Computed values

ZrTa2C (Cmmm, #65), (100) surface plane, 4.8 Å thick film by LDA (remark: doubtful: it includes the strain energy of another functional's geometry) -> surface energy 2.66 J/m²